DFT results

We ran r2SCAN+rVV10 on CuCrS2 (space group R3m) and found that its G-modulus is 48 GPa and its tensile modulus is 124 GPa.
We ran r2SCAN+U on NiCr₂O₇ (nickel dichromate) (space group P2₁/c) and found that its G-modulus is 22 GPa and its tensile modulus is 43 GPa.
When Sn₄MgTe₅ (space group C2/m) is calculated with r2SCAN+rVV10, the G-modulus is 28 GPa and the tensile modulus is 69 GPa.
We ran r2SCAN on CrTiN2 (space group R-3m) and found that its G-modulus is 193 GPa and its tensile modulus is 471 GPa.
When Tl₂SiTe₃ (space group P2₁/c) is calculated with r2SCAN+rVV10, the G-modulus is 7 GPa and the tensile modulus is 18 GPa.
We ran r2SCAN on Ge₄SiO₄Se₆ (space group I4̄) and found that its G-modulus is 10 GPa and its tensile modulus is 24 GPa.
We ran r2SCAN+D4 on Hf2Zr2C3Cl2 (space group P-3m1) and found that its G-modulus is 42 GPa and its tensile modulus is 105 GPa.
We ran r2SCAN on Sc₄Ag₃LiS₈ (space group R3̄m) and found that its G-modulus is 29 GPa and its tensile modulus is 78 GPa.
We ran PBEsol on Ti2NbGeC (space group Cmcm) and found that its G-modulus is 111 GPa and its tensile modulus is 277 GPa.
When Be₂SiC₂ (space group Ibca) is calculated with r2SCAN+rVV10, the G-modulus is 184 GPa and the tensile modulus is 424 GPa.
When BeCu (space group P4/nmm) is calculated with PBEsol, the G-modulus is 68 GPa and the tensile modulus is 178 GPa.
When FeTiO3 (space group Cc) is calculated with r2SCAN+U, the G-modulus is 73 GPa and the tensile modulus is 192 GPa.